DFT results

When the (11-20) surface plane of InBP2 [R3m] (slab thickness = 7.3 Å) is calculated with HISS (remark: doubtful: this k-mesh is coarse for a metal), the ionization energy is 5.73 eV. We ran HSE06 on the (100) surface plane of Ga2Al3P5 [C2] (slab thickness = 4.3 Å) and found that its ionization energy is 6.09 eV. When an atomically thin sheet of WMoSSe3 [Pmc2_1] (3L) is calculated with TASK (remark: doubtful), the ionization energy is 5.52 eV. When the (010) surface of BaSn5Te6 [C2/m] (20.4 Å film) is calculated with PBEsol, the ionization energy is 4.75 eV. When the (010) surface of InGa2BAs4 [Cm] (3.9 Å film) is calculated with HSE06, the ionization energy is 5.74 eV. When the (11-20) surface plane of SrLaAsS [R3m] (slab thickness = 4.3 Å) is calculated with r2SCAN, the ionization energy is 3.89 eV. When the (11-20) surface plane of ScInSe2 [R-3m] (slab thickness = 9.6 Å) is calculated with TASK, the ionization energy is 4.11 eV. We ran BEEF-vdW on a sheet of BiSb2GaSe6 [Cm] (2 layers) (remark: doubtful) and found that its ionization energy is 5.75 eV. We ran AM05 on the (11-20) surface of KScSeTe [R3m] (4.1 Å film) and found that its ionization energy is 4.82 eV. We ran PBEsol on the (100) surface plane of Ga4AlSb5 [I-4] (slab thickness = 4.8 Å) and found that its ionization energy is 4.53 eV. When the (110) surface of BaZrF6 [Cmme] (9.5 Å film) is calculated with PBEsol, the ionization energy is 8.40 eV. When the (010) surface plane of In5N2AsSb2 [Cm] (slab thickness = 4.0 Å) is calculated with r2SCAN, the ionization energy is 5.27 eV. We ran SCAN+rVV10 on the (100) surface plane of K3OBr [P4/mbm] (slab thickness = 10.9 Å) and found that its ionization energy is 1.73 eV. We ran PBEsol on the (010) surface plane of In3Ga2AsSb4 [Cm] (slab thickness = 4.4 Å) and found that its ionization energy is 4.88 eV. We ran LDA on the (100) surface of MgSeO4 [I-4] (5.4 Å film) and found that its ionization energy is 8.55 eV. When the (110) surface of CuMoO4 [Cmcm] (9.6 Å film) is calculated with r2SCAN+rVV10, the ionization energy is 5.38 eV. We ran HSE12 on an atomically thin sheet of MoTe2 and found that its ionization energy is 5.39 eV. We ran BEEF-vdW on the (100) surface plane of Pb2Sn2SeTe3 [C2/m] (slab thickness = 14.5 Å) and found that its ionization energy is 5.11 eV. When neutral Se on the Pd site in a sheet of Pd2Se3 (20 atoms per supercell) is calculated with HISS, the ionization energy is 5.70 eV. When the (010) surface of LaTaN2O [P21/m] (7.8 Å film) is calculated with HSE06, the ionization energy is 4.82 eV. When the (100) surface of IrSbS [Pca21] (12.1 Å film) is calculated with HISS, the ionization energy is 5.56 eV. When the (11-20) surface of CsO3Br [R3m] (12.9 Å film) is calculated with PBEsol, the ionization energy is 6.59 eV. When an atomically thin sheet of MnPd2O6 [P-31m] (1L nanosheet) is calculated with LDA, the ionization energy is 7.78 eV. We ran PBEsol on the (100) surface plane of ZrSnS4 [P2_1] (slab thickness = 12.5 Å) and found that its ionization energy is 6.49 eV.